a free-standing (110) film of 2 cation layers cut from tetragonal (P42/nmc) Hf0.5Zr0.5O2, indexed on a 3.6 × 3.6 × 5.2 Å cell, Hf and Zr in alternate planes, in-plane lattice relaxed, with areas as cut, bare
functional: LDA on r²SCAN+rVV10 geometries
remark: not checked against measurements
energy of the crystal that it was cut from relative to the bulk monoclinic (P21/c) phase: 84.7 meV per cation